bilayer of ZrSSe (S-Zr-Se from the bottom) on GaSe midway between AbbA BcA and AbbA CaB stacking, stacking order: bottom → top, anions: uppercase, in-plane lattices: strained to match by rev-vdW-DF2 (remark: not checked against measurements) => potential step (top vacuum minus bottom vacuum) -102.7 mV
a bilayer of boron phosphide on MoSSe (S-Mo-Se from the bottom) in AbA Ca stacking, sites lettered from the bottom, anions in capitals, strained to a common lattice by HSE06-D3(BJ) on r2SCAN+rVV10 geometries (remark: not checked against measurements) => potential step (top vacuum minus bottom vacuum) 892.9 mV